First-principles data

Ru₇Al intermetallic (space group No. 187) | r²SCAN | density 11.22 g/cc | average nearest-neighbor distance 2.625 Å | unit-cell parameter a 2.727 Å | length of lattice vector c 16.87 Å | mean Al-site bond distance (CN = 12) 2.668 Å
Ca₂La₂CuAgO₈ (space group No. 38) | BEEF-vdW (remark: doubtful: it includes the strain energy of another functional's geometry) | enthalpy of formation -2.14 eV/atom
RhSb2 (space group P21/c), -1.2% uniaxial strain along [100] | GGA-PBEsol | calculated bandgap energy 0.00 eV
CuAg₄ intermetallic (space group No. 71) | HSE12 | volume per atom 16.7 A^3/atom
Re₃MoO₁₂ (rhenium molybdenum oxide) (space group No. 47) | MACE-MPA-0 (machine-learned potential) | volume per atom 13.8 A^3/atom
LuWN₃ (lutetium tungsten nitride) (space group No. 161) | PET-OMat-S (machine-learned potential) | bulk modulus K 174 GPa
RhCo₇ intermetallic (space group No. 225) | GGA-PBEsol | softest optical mode frequency at q = 0 (negative if unstable) 100.9 1/cm
carbon disulfide (CS₂) (space group No. 64), at 2 GPa | PET-OMat-S+D3(BJ) (machine-learned potential) | relative enthalpy ΔH vs. the P42/mnm polymorph -20.60 meV atom⁻¹
Cs4TaSb3N8 (space group P-4) | GGA-PBEsol | m_h* (harmonic average over directions) 1.152 mₑ
Co₃Cu₇ intermetallic (space group No. 12) | GGA-PBEsol | mean Cu-site bond distance (CN = 12) 2.507 Å
Au₂SiSe₃ (space group No. 36) | PET-OMAD-S (machine-learned potential) | bulk modulus K 18 GPa
Ga₄SeS₃ (space group No. 12), C2/m order with 50% unlike pairs | SCAN+rVV10 (remark: doubtful: it includes the strain energy of another functional's geometry) | enthalpy of formation -0.72 eV/atom